Calculated properties

Crystal & Case & Theory & Remark & Maximum total EI cross section [Å²] & Incident electron energy at maximum ionization cross section [eV] \\
\hline
gaseous RuHF3 & name: trifluorohydridoruthenium & binary-encounter-Bethe (BEB) theory on G0W0 levels//ωB97X-D3(BJ) & not checked against measurements; a ground state's spin is unsure & 9.04 & 104 \\